Computed values

| compound | system | theory | remark | activation barrier (from the adsorbed state) [eV] | transition-state energy (relative to the separated reactants) [eV] |
|---|---|---|---|---|---|
| a-SiO₂ surface covered with fluorine at 4.1 atoms/nm² | reaction HfCl4 → HfCl3* + Cl* (opening one of the surface's Si-O bonds), 1.45 nm² cell | r2SCAN+rVV10 | this method missed its lab check on barriers; one patch of a glass that a learned potential made; the slab has a lower form | 1.14 | 0.52 |
| Si(110), with one H on each top Si atom | etch step (*Si)SiF3 + H2O(g) → *SiH + SiF3(OH)(g) (H2O breaking the last Si-Si back bond; once the site has reacted with 2 HF), 1.25 nm² cell | rev-vdW-DF2//r2SCAN+rVV10 | r2SCAN+rVV10 missed its lab check on barriers | 1.08 | 0.92 |